Compound  Space group  System  Theory  Result
Co2Cu3Ir2Ni  No. 1  (2+2) SL  GGA-PBE  formation energy per atom 0.12 eV per atom
Co2Fe2NiPt  No. 99  (2+2) SL  GGA-PBEsol  electronic DOS in a window of about ±0.4 eV centered on the Fermi energy 1.187 states/eV per atom; spin polarization near the Fermi level -52.03 %; maximum spin magnetic moment on a single atom 2.659 μ_B
CN3Ti4  No. 65  -  GGA-PBEsol  cell volume per atom 9.4 A^3/atom
Pb5Se6Sn  No. 12  -  HSE  theoretical band-gap energy 0.61 eV